{"formula": "NiZnCu2O5", "sg": "Cm", "xc": "r2SCAN+U", "formation energy [eV/atom]": -1.03}
{"formula": "In2SiS5", "sg": "P-1", "xc": "r2SCAN+rVV10", "formation energy [eV/atom]": -0.71}